- Al4Cu5Ni [Cm, no. 8], (010) facet, film thickness 6.1 Å: PBEsol (remark: doubtful) DOS near EF (about ±0.2 eV) 0.510 states/eV per atom
- Co2ErSi2 [I4/mmm, no. 139]: PBEsol (remark: doubtful) DOS near EF (about ±0.2 eV) 1.123 states/eV per atom, spin polarization near EF -60.20 %
- Zr2SbP [P63/mmc]: HSE06 DOS near EF (about ±0.2 eV) 0.199 states/eV per atom
- TaRu3Al2 [P4/mmm], (110) surface, 8.7 Å film: PBEsol (remark: doubtful) DOS near EF (about ±0.2 eV) 0.763 states/eV per atom